Computed values

DFT (PBEsol) gives a (11-20) slab of hexagonal C2SiTi (No. 186) (8.1 Å film) a surface energy of 2.18 J m⁻². PET-OMat-S (machine-learned potential) gives a (11-20) slab of trigonal HgSTeZn (No. 156) (8.6 Å film) a surface energy of 0.14 J m⁻². DFT (PBE) gives a (11-20) slab of trigonal AlCHfNb (No. 164) (4.8 Å film) a surface energy of 2.36 J m⁻². vdW-DF-cx gives a (001) film of Co3Fe (about 8 Å thick ({111} on the underlying cubic axes), with Cu for the outermost Fe) a DOS within ~0.2 eV of E_F of 1.129 states/eV per atom, a near-E_F spin polarization of -69.72 % and a largest on-site spin moment of 1.665 Bohr magnetons.